Simulation summary

| Formula | System | Theory | Remark | ΔE_HOMO relative to the polar Pca2_1 film, aligned at the anions [eV] | Conduction-band offset relative to the polar Pca21 film (anion-aligned) [eV] |
|---|---|---|---|---|---|
| antipolar HfO2, orthorhombic, SG 61 (Pbca) | epitaxially strained to the (101) plane of the polar phase at 0% biaxial strain, in its own lowest-energy orientation | HSE06 on r²SCAN+rVV10 geometries | not checked against measurements | -0.11 | -0.21 |
| Ti-doped m-ZrO2 (P21/c), 6.25 cat% Ti | lattice-matched to the polar phase's (001) plane under +1% biaxial strain, own minimum-energy orientation, cation disorder from a single Zr30Ti2O64 SQS | HSE06 on r²SCAN+rVV10 geometries | not checked against measurements | -0.06 | -0.06 |
| Si-doped m-ZrO2 (P21/c), 6.25 cat% Si | lattice-matched to the polar phase's (001) plane under -2% biaxial strain, own minimum-energy orientation, cation disorder from a single Zr30Si2O64 SQS | HSE06 on r²SCAN+rVV10 geometries | not checked against measurements; the monoclinic phase is strongly distorted | -0.24 | 0.08 |